DFT results

## Fe2Ni12GaSn in I4/mmm
r2SCAN results
density of states within about 0.4 eV of the Fermi energy: 0.562 states/eV per atom
spin polarization near the Fermi level: -47.41 %
maximum site-projected spin moment: 3.163 μB

## FeSb2O6 in P-31c, trigonal
PBEsol results
density of states within about 0.4 eV of the Fermi energy: 0.313 states/eV per atom
spin polarization near the Fermi level: -79.25 %
maximum site-projected spin moment: 3.661 μB
E_rel (reference: P-31m ordering, 67% unlike pairs): -24.46 meV per atom

## V3Rh2 in C2/c, monoclinic
r2SCAN results
density of states within about 0.4 eV of the Fermi energy: 1.077 states/eV per atom

## Fe2ZnAl in I4/mmm, tetragonal, without spin polarization
WC results
density of states within about 0.4 eV of the Fermi energy: 1.540 states/eV per atom